Computed values

Q: What does HSE06 on r²SCAN geometries give for an In atom (bonded to 5 O; to 6 O without the defect; 2.65 Å from the defect) at an O vacancy (charge +2; the missing O was bonded to 4 In; nearest metals In at 2.2 Å, In at 2.4 Å, In at 2.6 Å, In at 2.7 Å and In at 3.5 Å) in amorphous indium-gallium oxide (2:1 In:Ga) (remark: such values missed their lab check, which had only other elements; a learned potential made the glass)?
A: The ¹¹⁵In nuclear quadrupole coupling constant (C_Q) is -224 MHz.